DFT results

Compound	System	Method	Remark	Result
HfO2 in the amorphous state	reaction Hf-O + CH3OH → Hf-OCH3 + H-O of one molecule with one Hf-O bond, before the molecule arrives, at one 1.92 Å bond selected for its low-energy transition state, attacked Hf coordinated to 7 O, leaving O to 2 Hf at 113° to that bond	r2SCAN+rVV10	a learned potential made the glass	Bader charge of the attacked Hf 2.59 e; Bader charge of the leaving O -1.23 e
α-cristobalite SiO2(101) with 4.9 single silanols per nm²	N atom (in C10H24MoN3; bonded to 2 C and Mo) of the adsorbed product of the step O-H* + Mo(NtBu)2(NMe2)2 → O-Mo(NtBu)2(NMe2)* + HNMe2, coverage 0.61 per nm²	r2SCAN ΔSCF on r2SCAN+rVV10 geometries	its lab check passed, but had no case like this; the product may have lower forms	core-level N 1s binding energy (from the vacuum level of the adsorbate-free surface, calibrated to one measured line) 403.96 eV